First-principles data

Formula, Method, Remark, Result
Au (001)/MoN (10−10) interface, r2SCAN+rVV10, -, work of separation 1.95 J/m^2; Wad (capped at 2γ_metal) 1.95 J/m^2; contact angle θ 66 deg; equilibrium interfacial distance d0 1.87 Å
F-43m CdTe(110) on R-3m Ba3As2O8(01-12), r2SCAN+rVV10, -, work of separation 0.44 J/m^2; minimum distance across the interface d_min 2.23 Å; interface dipole barrier 1.07 eV
a-HfTiO4 deposited on InAlAs2, r2SCAN with hybrid band edges, a learned potential made the glass; this method failed its lab check, electron barrier height 0.776 eV; hole barrier height 2.992 eV
CuGa2 in contact with c-BN (001), r2SCAN with HSE06 band edges, this method failed its lab check, φBn 2.87 eV; φBp 2.91 eV
Fd-3m PrMg2(111) on C2/m MgV2O6(201), r2SCAN+rVV10, this method failed a lab check: work of separation, work of separation 3.50 J/m^2
hexagonal BN (0001)/LaBr3 (10-10), r2SCAN+rVV10 with HSE06 band edges, -, valence band offset (BN relative to LaBr3) 0.80 eV; conduction band offset (BN relative to LaBr3) 1.91 eV
TaTe4 (100)/LuTaO4 (11-1) interface, r2SCAN+rVV10 with HSE06 band edges, this method failed a lab check: a barrier's change between two metals on one substrate, φBn 2.96 eV; φBp 2.75 eV
SrF2 (110) on top of Pd (110), r2SCAN+rVV10, this method missed its lab check, static dielectric constant κ of the film's parent bulk crystal perpendicular to the interface 6.49; bulk ε∞ of the film material along the surface normal 2.18